w-AlN, point defect Wᵢ by r²SCAN (remark: this charge state isn't settled) → nearest-neighbour W–N distance, charge state +3 1.94 Å, nearest-neighbour W–N distance, charge state +2 2.08 Å